Calculated properties

r²SCAN+rVV10 predicts that Cs3Pa2S7 (No. 65) has a formation energy of -1.68 eV/atom.